First-principles data

Formula; Symmetry; Theory; Result
FeNiPd14 intermetallic; Amm2; r2SCAN meta-GGA; "electrons per atom (filled shells, Fe 3d) 6.3; band centre from the Fermi level (filled shells, Fe 3d) -4.05 eV; electrons per atom (filled shells, Ni 3d) 8.6; band centre from the Fermi level (filled shells, Ni 3d) -2.31 eV; electrons per atom (filled shells, Pd 4d) 9.3; band centre from the Fermi level (filled shells, Pd 4d) -2.66 eV"
BaAgPuO5 (barium silver plutonium oxide); C2/c; r2SCAN+U; "electrons per atom (filled shells, Pu 5f) 4.8; band centre from the valence band top (filled shells, Pu 5f) -2.34 eV; electrons per atom (filled shells, O 2p) 4.6; band centre from the valence band top (filled shells, O 2p) -2.77 eV"
LaNiRhGaSn; P4/nmm; r2SCAN meta-GGA; "electrons per atom (filled shells, La 5d) 2.1; band centre from the Fermi level (filled shells, La 5d) -2.44 eV; electrons per atom (filled shells, La 4f) 0.2; band centre from the Fermi level (filled shells, La 4f) -1.69 eV; electrons per atom (filled shells, Ni 3d) 8.9; band centre from the Fermi level (filled shells, Ni 3d) -1.66 eV"
RbSeO2Cl; P2_1/m; r2SCAN meta-GGA; "electrons per atom (filled shells, O 2p) 4.8; band centre from the valence band top (filled shells, O 2p) -2.31 eV"
Ba3TiTa4O15 (barium titanium tantalum oxide); P4/mbm; r2SCAN meta-GGA; "electrons per atom (filled shells, O 2p) 5.0; band centre from the valence band top (filled shells, O 2p) -2.58 eV"
TlSc(CO3)2; C2/c; r2SCAN meta-GGA; "electrons per atom (filled shells, Tl 6s) 1.9; band centre from the valence band top (filled shells, Tl 6s) -2.13 eV; electrons per atom (filled shells, Tl 6p) 0.5; band centre from the valence band top (filled shells, Tl 6p) -3.35 eV; electrons per atom (filled shells, Sc 3d) 1.1; band centre from the valence band top (filled shells, Sc 3d) -3.98 eV"
ScAu intermetallic; Cmcm; r2SCAN meta-GGA; "electrons per atom (filled shells, Sc 3d) 1.9; band centre from the Fermi level (filled shells, Sc 3d) -2.14 eV; electrons per atom (filled shells, Au 5d) 9.6; band centre from the Fermi level (filled shells, Au 5d) -5.26 eV"
CaLaCo intermetallic; C2/m; r2SCAN+rVV10; "electrons per atom (filled shells, La 5d) 2.6; band centre from the Fermi level (filled shells, La 5d) -1.34 eV; electrons per atom (filled shells, La 4f) 0.1; band centre from the Fermi level (filled shells, La 4f) -1.37 eV; electrons per atom (filled shells, Co 3d) 7.9; band centre from the Fermi level (filled shells, Co 3d) -2.20 eV"
C15H12N2O2S; P2_1; r2SCAN+rVV10; "electrons per atom (filled shells, N 2p) 3.4; band centre from the valence band top (filled shells, N 2p) -6.66 eV; electrons per atom (filled shells, S 3p) 4.4; band centre from the valence band top (filled shells, S 3p) -1.53 eV"
ScPdZn; I4mm; r2SCAN meta-GGA; "electrons per atom (filled shells, Sc 3d) 2.0; band centre from the Fermi level (filled shells, Sc 3d) -2.13 eV; electrons per atom (filled shells, Pd 4d) 9.4; band centre from the Fermi level (filled shells, Pd 4d) -3.42 eV; electrons per atom (filled shells, Zn 3d) 9.9; band centre from the Fermi level (filled shells, Zn 3d) -7.48 eV"
Fe2Zn11 intermetallic; I-43m; r2SCAN meta-GGA; "electrons per atom (filled shells, Fe 3d) 7.1; band centre from the Fermi level (filled shells, Fe 3d) -2.12 eV; electrons per atom (filled shells, Zn 3d) 10; band centre from the Fermi level (filled shells, Zn 3d) -7.75 eV"
Pd9AuTe2 (palladium gold telluride); P4/mmm; r2SCAN meta-GGA; "electrons per atom (filled shells, Te 5p) 3.7; band centre from the Fermi level (filled shells, Te 5p) -5.51 eV"
Ni9Ge2S2; I-4m2; r2SCAN meta-GGA; "electrons per atom (filled shells, S 3p) 4.6; band centre from the Fermi level (filled shells, S 3p) -6.04 eV"
NpIClF; R3m; r2SCAN+rVV10; "electrons per atom (filled shells, Np 6d) 1.2; band centre from the valence band top (filled shells, Np 6d) -4.31 eV; electrons per atom (filled shells, Np 5f) 4.2; band centre from the valence band top (filled shells, Np 5f) -0.10 eV; electrons per atom (filled shells, I 5p) 5.2; band centre from the valence band top (filled shells, I 5p) -2.10 eV"
La3Pd9PtB2 (lanthanum palladium platinum boride); P-3m1; r2SCAN meta-GGA; "electrons per atom (filled shells, La 5d) 1.9; band centre from the Fermi level (filled shells, La 5d) -3.12 eV; electrons per atom (filled shells, La 4f) 0.2; band centre from the Fermi level (filled shells, La 4f) -2.77 eV; electrons per atom (filled shells, Pd 4d) 9.2; band centre from the Fermi level (filled shells, Pd 4d) -3.49 eV"
ZnP3; Pmmn; r2SCAN meta-GGA; "electrons per atom (filled shells, Zn 3d) 10; band centre from the Fermi level (filled shells, Zn 3d) -7.77 eV; electrons per atom (filled shells, P 3p) 3.7; band centre from the Fermi level (filled shells, P 3p) -4.81 eV"